DFT results

We ran r2SCAN on K2TlCu3F12 (space group C2/m) and found that its net spin moment is 0.00 μB/atom.